First-principles data

r2SCAN predicts that Mg at the [1-10]-tilt Σ3 (111) symmetric grain boundary in bcc Mo (Mo-site substitution, solute areal density 2.91 nm⁻²) has a minimum Mg-Mo internuclear distance of 2.89 Å, a Bader charge of the Mg solute of 1.55 e and a grain boundary expansion relative to the clean boundary, measured along the boundary normal of 0.07 Å.